{"formula": "Si dangling bond back-bonded to three Si atoms near the HfSiO4/Si(001) interface", "case": "0.5 Å into the Si from interface 2, the lower (001) face of Si against HfSiO4, total charge 0, reaction: Si-Cl + H2O → Si-OH + HCl", "xc": "RPBE + transition-state theory with a kT/h prefactor", "remark": "one path at one site in one model; more than one step, with one saddle converged; not checked against measurements", "log10 of the zero-point-corrected forward rate per second (at 125 °C)": -1.7, "log10 of the zero-point-corrected forward rate per second (at 400 °C)": 4.5}
{"formula": "a Si dangling bond (backed by three C) near the interface of SiO2 on the polar faces of 4H-SiC", "case": "0.8 Å into the 4H-SiC from interface 1, the Si face, (0001), of 4H-SiC against SiO2, total charge 0, reaction: Si• + H2S → Si-SH + H", "xc": "r²SCAN+rVV10 + transition-state theory with a kT/h prefactor", "remark": "one path at one site in one model; more than one step, with one saddle converged; not checked against measurements", "log10 of the zero-point-corrected forward rate per second (at 125 °C)": -4.4, "log10 of the zero-point-corrected forward rate per second (at 400 °C)": 2.9}